r2SCAN+rVV10 run on interfacial H in a coherent heterostructure of Cu(111) and two h-BN layers, one solute atom per 0.66 nm², matched at 1:1 surface cells, rotated by 0°, BN strained by 0.7% and 0.7% (remark: not checked against measurements; an idealized interface, with no sites tried inside the BN; may not be fully relaxed) finished: free-surface segregation energy from an interstitial site in bulk Cu (negative if bound), solute on the Cu fracture surface = -0.77 eV